First-principles data

Compound; Symmetry; System; Theory; Result
SiSe2; P21/c; Se 3d5/2 core level; HSE; binding energy with respect to the top of the valence band 52.64 eV
orthorhombic gallium vanadate; Cmcm; O 1s core electrons; HSE; binding energy with respect to the top of the valence band 526.74 eV
keatite (silica); P4₃2₁2; Si 2p3/2 core electrons; HSE; binding energy with respect to the top of the valence band 98.93 eV
cubic ordered ZnTe₀.₂₅Se₀.₇₅; P4̄3m; Zn 2p core electrons, reference: zinc, in space group 194; r²SCAN; "binding energy with respect to the top of the valence band 1021.37 eV; core-electron binding energy shift (ΔCEBE) -0.43 eV; initial-state component of the XPS chemical shift -1.47 eV; screening correction to the initial-state core-level shift 1.04 eV"
copper molybdate-III; P1̄; O 1s core electrons, reference: IrO2, in space group 136; r²SCAN; "binding energy with respect to the top of the valence band 528.65 eV; core-electron binding energy shift (ΔCEBE) -1.35 eV; initial-state component of the XPS chemical shift -2.16 eV; screening correction to the initial-state core-level shift 0.81 eV"
thortveitite-type scandium disilicate; -; Sc 2p core electrons, reference: scandium, in space group 194; r²SCAN; "binding energy with respect to the top of the valence band 399.18 eV; core-electron binding energy shift (ΔCEBE) 0.88 eV; initial-state component of the XPS chemical shift -2.09 eV; screening correction to the initial-state core-level shift 2.97 eV"
LT-zirconium molybdate; -; Zr 3d core electrons, reference: zirconium, in space group 194; r²SCAN; "binding energy with respect to the top of the valence band 179.61 eV; core-electron binding energy shift (ΔCEBE) 0.81 eV; initial-state component of the XPS chemical shift -1.47 eV; screening correction to the initial-state core-level shift 2.28 eV"
ZrCuSiAs-type LaZnAsO; P4/nmm; Zn 2p core level, reference: zinc, in space group 194; r²SCAN; "binding energy with respect to the top of the valence band 1021.86 eV; core-electron binding energy shift (ΔCEBE) 0.06 eV; initial-state component of the XPS chemical shift -0.62 eV; screening correction to the initial-state core-level shift 0.68 eV"
β-indium monoselenide; -; In 3d5/2 core electrons; HSE; binding energy with respect to the top of the valence band 441.73 eV
orthorhombic InSbS₃; Pnma; S 2p3/2 core electrons; HSE; binding energy with respect to the top of the valence band 159.95 eV
orthorhombic Cd₂MgSe₂S; Cmc2₁; Cd 3d5/2 core electrons; HSE; binding energy with respect to the top of the valence band 401.47 eV
high-temperature barium germanate; -; Ba 3d core electrons, reference: barium, in space group 229; r²SCAN; "binding energy with respect to the top of the valence band 777.90 eV; core-electron binding energy shift (ΔCEBE) -2.60 eV; initial-state component of the XPS chemical shift -4.87 eV; screening correction to the initial-state core-level shift 2.27 eV"
Ba3Lu2O6; I4/mmm; Lu 4d5/2 core level; HSE; binding energy with respect to the top of the valence band 187.51 eV
monoclinic silver antimony sulfide; C2/c; Ag 3d core electrons, reference: silver, in space group 225; r²SCAN; "binding energy with respect to the top of the valence band 367.38 eV; core-electron binding energy shift (ΔCEBE) -0.92 eV; initial-state component of the XPS chemical shift -1.78 eV; screening correction to the initial-state core-level shift 0.86 eV"
cubic Cu₃B₇O₁₃Cl; F4̄3c; B 1s core electrons; HSE; binding energy with respect to the top of the valence band 189.27 eV
orthorhombic inverse perovskite Ca₃SiO; Pnma; O 1s core electrons; HSE; binding energy with respect to the top of the valence band 529.63 eV
orthorhombic tetraindium tritelluride; Pnnm; Te 3d5/2 core electrons; HSE; binding energy with respect to the top of the valence band 569.47 eV
scheelite-type barium tungstate; -; Ba 3d core electrons, reference: barium, in space group 229; r²SCAN; "binding energy with respect to the top of the valence band 777.48 eV; core-electron binding energy shift (ΔCEBE) -3.02 eV; initial-state component of the XPS chemical shift -5.25 eV; screening correction to the initial-state core-level shift 2.23 eV"
hexagonal barium aluminate; P6₃; Ba 3d core electrons, reference: barium, in space group 229; r²SCAN; "binding energy with respect to the top of the valence band 778.34 eV; core-electron binding energy shift (ΔCEBE) -2.16 eV; initial-state component of the XPS chemical shift -4.47 eV; screening correction to the initial-state core-level shift 2.31 eV"
monoclinic W₂Sr₃O₉; C2/c; Sr 3d core electrons, reference: strontium, in space group 225; r²SCAN; "binding energy with respect to the top of the valence band 131.34 eV; core-electron binding energy shift (ΔCEBE) -2.86 eV; initial-state component of the XPS chemical shift -4.58 eV; screening correction to the initial-state core-level shift 1.72 eV"
orthorhombic distrontium cuprate; Immm; O 1s core electrons, reference: IrO2, in space group 136; r²SCAN; "binding energy with respect to the top of the valence band 528.46 eV; core-electron binding energy shift (ΔCEBE) -1.54 eV; initial-state component of the XPS chemical shift -2.50 eV; screening correction to the initial-state core-level shift 0.96 eV"
monoclinic ordered Sc₀.₂₅Al₀.₇₅N; Cm; Sc 2p core electrons, reference: scandium, in space group 194; r²SCAN; "binding energy with respect to the top of the valence band 397.20 eV; core-electron binding energy shift (ΔCEBE) -1.10 eV; initial-state component of the XPS chemical shift -3.37 eV; screening correction to the initial-state core-level shift 2.27 eV"
HgCd3Te4; P-43m; Cd 3d core level, reference: cadmium, in space group 194; r²SCAN; "binding energy with respect to the top of the valence band 404.67 eV; core-electron binding energy shift (ΔCEBE) -0.53 eV; initial-state component of the XPS chemical shift -1.27 eV; screening correction to the initial-state core-level shift 0.74 eV"